## tetragonal Au$_{2}$ZrSc (#123)
r²SCAN results
mean Bader basin volume (Sc): 10.4 Å³
mean Bader basin volume (Zr): 15.6 Å³
mean Bader basin volume (Au): 26.2 Å³

## monoclinic Np$_{3}$ThRb$_{3}$Se$_{8}$ (#12)
r2SCAN+rVV10 results
mean Bader basin volume (Rb): 29.9 Å³
mean Bader basin volume (Th): 22.0 Å³
mean Bader basin volume (Np): 22.3 Å³
mean Bader basin volume (Se): 39.7 Å³

## monoclinic Ag$_{2}$MgSr$_{8}$ (#12)
r²SCAN results
mean Bader basin volume (Sr): 33.2 Å³
mean Bader basin volume (Mg): 82.9 Å³
mean Bader basin volume (Ag): 62.7 Å³

## rhombohedral Rh$_{3}$NaCs$_{2}$F$_{12}$ (#166)
r²SCAN results
mean Bader basin volume (Cs): 38.4 Å³
mean Bader basin volume (Na): 7.7 Å³
mean Bader basin volume (Rh): 12.2 Å³
mean Bader basin volume (F): 14.6 Å³

## tetragonal Bi$_{3}$Sr$_{6}$O$_{2}$ (#139)
r2SCAN+rVV10 results
mean Bader basin volume (Sr): 20.5 Å³
mean Bader basin volume (Bi): 58.9 Å³
mean Bader basin volume (O): 19.0 Å³

## SrCa2Mg2 (P4/mbm)
r²SCAN results
mean Bader basin volume (Sr): 30.0 Å³
mean Bader basin volume (Ca): 20.9 Å³
mean Bader basin volume (Mg): 57.0 Å³

## triclinic GaAsSeS$_{3}$ (#1)
r2SCAN+rVV10 results
mean Bader basin volume (Ga): 13.1 Å³
mean Bader basin volume (As): 15.1 Å³
mean Bader basin volume (Se): 31.1 Å³
mean Bader basin volume (S): 28.6 Å³

## hexagonal Pb$_{3}$Zr$_{5}$Ge (#193)
r²SCAN results
mean Bader basin volume (Zr): 17.2 Å³
mean Bader basin volume (Pb): 30.5 Å³
mean Bader basin volume (Ge): 22.4 Å³

## tetragonal Ga$_{3}$AuLa (#119)
r²SCAN results
mean Bader basin volume (La): 22.8 Å³
mean Bader basin volume (Au): 24.7 Å³
mean Bader basin volume (Ga): 18.0 Å³

## rhombohedral CoMg$_{3}$Br$_{8}$ (#166)
r2SCAN+U+rVV10 results
mean Bader basin volume (Mg): 5.8 Å³
mean Bader basin volume (Co): 11.6 Å³
mean Bader basin volume (Br): 35.4 Å³

## rhombohedral TiIn$_{3}$Y$_{3}$Se$_{8}$ (#166)
r2SCAN+rVV10 results
mean Bader basin volume (Y): 15.2 Å³
mean Bader basin volume (In): 27.7 Å³
mean Bader basin volume (Ti): 10.3 Å³
mean Bader basin volume (Se): 34.0 Å³

## LiP4N7 (Pmn21)
r²SCAN results
mean Bader basin volume (Li): 3.8 Å³
mean Bader basin volume (P): 3.4 Å³
mean Bader basin volume (N): 16.6 Å³

## monoclinic HfGaBiO$_{5}$ (#15)
r²SCAN results
mean Bader basin volume (Bi): 18.5 Å³
mean Bader basin volume (Ga): 8.7 Å³
mean Bader basin volume (Hf): 9.9 Å³
mean Bader basin volume (O): 14.3 Å³

## orthorhombic Ag$_{2}$Pd$_{2}$Sr$_{5}$ (#64)
r²SCAN results
mean Bader basin volume (Sr): 22.4 Å³
mean Bader basin volume (Pd): 38.7 Å³
mean Bader basin volume (Ag): 45.8 Å³

## triclinic C$_{15}$H$_{11}$IO$_{4}$ (#2)
r2SCAN+rVV10 results
mean Bader basin volume (C): 9.9 Å³
mean Bader basin volume (H): 6.4 Å³
mean Bader basin volume (O): 16.0 Å³
mean Bader basin volume (I): 44.1 Å³

## orthorhombic MnCs$_{2}$Te$_{3}$ (#63)
r2SCAN+rVV10 results
mean Bader basin volume (Cs): 41.3 Å³
mean Bader basin volume (Mn): 15.4 Å³
mean Bader basin volume (Te): 48.7 Å³